First-principles data

We ran r²SCAN+rVV10 on Ag_2 on H-terminated Si(100)-(2×1), one H per dimer atom (lowest in energy among the heaped or upright isomers) and found that its shortest Ag-Ag bond length in the cluster is 2.56 angstrom, its shortest interatomic distance to Si in the surface is 2.59 angstrom, its total Bader charge of the cluster is -0.10 e, its net Hirshfeld spin moment of the cluster is 0.0 μ_B and its cluster adhesion energy referenced to the unrelaxed gas-phase cluster in its supported shape (positive means bound) is 1.13 eV.

We ran r²SCAN+rVV10 on Ag4 cluster on Ta(110) (energetically preferred flat adsorption geometry) and found that its shortest Ag-Ag bond length in the cluster is 2.88 angstrom, its shortest interatomic distance to Ta in the surface is 2.76 angstrom, its total Bader charge of the cluster is -1.61 e, its net Hirshfeld spin moment of the cluster is 0.0 μ_B and its cluster adhesion energy referenced to the unrelaxed gas-phase cluster in its supported shape (positive means bound) is 10.34 eV.

We ran r²SCAN+rVV10 on a 5-atom Ag cluster on a free monolayer of MoS2, with one top S in 16 missing (lowest heaped or upright form) and found that its shortest Ag-Ag bond length in the cluster is 2.68 angstrom, its shortest interatomic distance to S in the surface is 2.49 angstrom, its total Bader charge of the cluster is 0.72 e, its net Hirshfeld spin moment of the cluster is 0.6 μ_B and its cluster adhesion energy referenced to the unrelaxed gas-phase cluster in its supported shape (positive means bound) is 4.12 eV.

When Ag5 cluster on Al(111) (energetically preferred flat adsorption geometry) is calculated with r²SCAN+rVV10, the shortest Ag-Ag bond length in the cluster is 2.81 angstrom, the shortest interatomic distance to Al in the surface is 2.63 angstrom, the net Hirshfeld spin moment of the cluster is 0.0 μ_B and the cluster adhesion energy referenced to the unrelaxed gas-phase cluster in its supported shape (positive means bound) is 7.05 eV.